Calculated properties

Si(100)-(2×1), with one NH2 and one H on each dimer, and every NH2 on the same side of the row, reaction N-H* + HfCl4 → N-HfCl3* + HCl (first ligand exchange), 1.18 nm² cell
functional: rev-vdW-DF2//r2SCAN+rVV10
remark: r2SCAN+rVV10 missed its lab check on barriers; a higher saddle may lie on the way
activation barrier (from the adsorbed state): 0.96 eV
transition-state energy (relative to the separated reactants): -0.62 eV
reverse barrier (from an intermediate): 0.46 eV
overall barrier (largest rise from any state to a later one, desorption included): 2.06 eV